## Ge2TeS2Se (space group Cm, No. 8)
vdW-DF3-opt1 results
formation energy: -0.19 eV per atom

## BaMnWO6 (space group P312, No. 149), uniaxial strain ε = +2% along [11-20]
r2SCAN meta-GGA results
calculated band gap: 2.31 eV